According to r²SCAN+rVV10, an N atom (bonded to O, and to 3 Cu of the surface) of intact adsorbed NO on Cu(111) (clean surface) (surface coverage 1.14 nm⁻²) has a length of the N–O bond of 1.20 angstrom, a closest N–Cu contact distance to the surface of 1.97 angstrom, a N-Cu bond length to surface (max) of 1.98 angstrom and a vertical distance above the highest heavy atom of the adsorbate-free surface of 1.4 angstrom. At the HSE06 at r²SCAN's lattice level, a substitutional nitrogen impurity at the oxygen site paired with a substitutional yttrium impurity at the titanium site in anatase titania (defect charge +1, C1 point symmetry) shows a N–O bond length at the defect of 1.334 angstrom. According to RPBE at r²SCAN's lattice, a substitutional hafnium impurity at the silicon site paired with a substitutional nitrogen impurity at the oxygen site in quartz (silicon dioxide) [P3₂21] (defect charge +2, C1 point symmetry) has a N–O bond length at the defect of 1.341 angstrom. At the HSE06 at r²SCAN's lattice level, a substitutional fluorine impurity at the oxygen site paired with interstitial nitrogen in monoclinic hafnium dioxide (charge state 0, 3-fold coordinated O site, C1 symmetry) shows a N–O bond length at the defect of 1.477 angstrom and an interatomic distance d_F–Hf from the defect F, averaged over 3 adjacent Hf atoms of 2.202 angstrom. According to RPBE at r²SCAN's lattice, interstitial nitrogen in monoclinic zirconium oxide [P2₁/c] (charge state -1, 3-fold coordinated O site, C1 symmetry) (remark: the structure may be metastable in r2SCAN) has a N–O bond length at the defect of 1.499 angstrom. According to r²SCAN+rVV10, an N atom (bonded to O and N, and to Si of the surface) of intact adsorbed N2O on bare Si(100) in the p(2×2) buckled-dimer reconstruction (surface coverage 0.85 nm⁻²) (remark: at best metastable, as a reacted form is lower) has a length of the N–O bond of 1.22 angstrom, an internuclear distance of the nitrogen-nitrogen bond of 1.30 angstrom, an adsorbate–surface N–Si bond length of 1.94 angstrom and a vertical distance above the highest heavy atom of the adsorbate-free surface of 1.3 angstrom.